DFT results

crystal	space group	method	highest infrared-active longitudinal optical mode frequency [1/cm]
Cd3TeS2	Fdd2	r2SCAN and r2SCAN+rVV10	294